Calculated properties

At the PBEsol on r²SCAN geometries level, interstitial Mn in Ta₂N (space group P3̄1m) (remark: not checked against measurements; it pushes an atom of N off its site) shows a solution energy of Mn relative to bulk Mn of 5.12 eV.
At the r²SCAN-D4//PBE0-D3(BJ) level, the gas-phase reaction Sn(NHMe)4 → SnH(NHMe)3 + HN=CH2 (remark: not checked against measurements) shows a ΔH‡_298K for a single step of 207.7 kJ mol⁻¹.